Formula	Symmetry	Case	Functional	Formation enthalpy [eV]
ordered GeS0.125Se0.875	No. 8	neutral germanium-on-selenium antisite defect (Ge(Se)) (site 3 of 5), relative to the pure elements, supercell of 32 atoms	DFT-LDA	1.99